{"formula": "amorphous Ta0.7Hf0.3O2.35 on 4H-SiC", "xc": "dielectric-dependent PBE0", "remark": "a learned potential made the glass", "calculated gate dielectric bandgap [eV]": 5.745}